With HSE06-D3(BJ)//r2SCAN+rVV10 with a ωB97M-V cluster correction, we obtain for the etch step (*O)3SiF + HF(g) + H2O(g) → (*O)2SiF2 + *OH + H2O(g) (HF breaking the Si-O back bond, with H2O as the proton's relay) on amorphous SiO2 terminated with free OH groups at 1.4 per nm² (Si site with initial bond lengths Si-F 1.58 Å and Si-O 1.62, 1.64, 1.66 Å, breaking the 1.66 Å bond, 1.45 nm² cell) (remark: r2SCAN+rVV10 missed its lab check on barriers; one patch of a glass that a learned potential made; one site of one small amorphous model; the surface is metastable, as it has a lower form) a ΔE_TS vs. isolated reactants of -0.57 eV and a reverse barrier from the adsorbed products of 1.79 eV.